Computed values

Crystal  Space group  Functional  Remark  E_f [eV/atom]
HfTa₄C₅  C2/m  DFT (PBEsol)  -  -0.8
Li2ZnNbO4  P-6m2  DFT (r2SCAN)  doubtful: it includes the strain energy of another functional's geometry  -2.2